Simulation summary

compound  symmetry  case  functional  result
Ir4Ca3Ge4  I-43m, cubic  (100) surface plane, top layer 2 Ir, then 2 Ge and, on the other side, top layer 3 Ca, then 2 Ir  r2SCAN  mean surface energy 1.46 J/m²; mean tensile surface stress averaged over directions 0.1 N/m
Al22GdO34  P-1, triclinic  (001) surface plane, top layer GdO2, then 2 Al and, on the other side, top layer 2 Al, then 8 O  r2SCAN  mean surface energy 0.91 J/m²; mean tensile surface stress averaged over directions 0.3 N/m
Rh3DyB2  P6/mmm, hexagonal  (11-21) surface plane, top layer Rh, then DyRh2B2 and, on the other side, top layer DyRh2B2, then Rh  r2SCAN  mean surface energy 1.94 J/m²; mean tensile surface stress averaged over directions 2.4 N/m
SrRuO3  C2221  (010) surface, ending in Sr2O2 over 2 O and, on the other side, ending in 2 O over Sr  r2SCAN  mean surface energy 1.15 J/m²; mean tensile surface stress averaged over directions -0.1 N/m
L21 AlTiCo2  -  (111) surface plane, top layer a half-occupied layer of Co, then Al and, on the other side, top layer a half-occupied layer of Co, then Ti  r2SCAN  mean surface energy 2.91 J/m²; mean tensile surface stress averaged over directions 2.2 N/m
MnCo4Ge6  I-42m  (101) surface, ending in Co over Ge  r2SCAN  mean surface energy 1.57 J/m²; mean tensile surface stress averaged over directions 0.4 N/m
AsSe2  C2, monoclinic  (001) surface plane, top layer Se, then AsSe and, on the other side, top layer Se, then Se and As  r²SCAN+rVV10  mean surface energy 0.17 J/m²; cleavage energy 21.3 meV/Å²; mean tensile surface stress averaged over directions 0.3 N/m
Ti6CO3N2  C2/m  (001) surface, ending in half a plane of N over Ti, O, Ti and C and, on the other side, ending in half a plane of N over Ti, O, Ti and N  r2SCAN  mean surface energy 2.36 J/m²; mean tensile surface stress averaged over directions 2.6 N/m
Sn2CuSb3  Cc, monoclinic  (001) surface plane, top layer Sb, then 2 Sb and, on the other side, top layer Cu, then 2 Sn  r²SCAN+rVV10  mean surface energy 0.64 J/m²; mean tensile surface stress averaged over directions 0.9 N/m
Al16Pd7Zr6  Fm-3m, cubic  (110) surface plane, top layer a half-occupied layer of Al, then 2 Zr and, on the other side, top layer a half-occupied layer of Al, then Zr2Pd3Al8  r2SCAN  mean surface energy 1.82 J/m²; mean tensile surface stress averaged over directions 2.2 N/m
In2Au4Pd  Cmmm, orthorhombic  (110) surface plane, top layer Au, then AuIn and, on the other side, top layer AuIn, then PdAu  r2SCAN  mean surface energy 0.90 J/m²; mean tensile surface stress averaged over directions 1.0 N/m
η-carbide Fe6W6C  -  (110) surface plane, top layer a half-occupied layer of Fe, then 2 W and, on the other side, top layer a half-occupied layer of Fe, then W2Fe3C  r2SCAN  mean surface energy 3.23 J/m²; mean tensile surface stress averaged over directions 2.8 N/m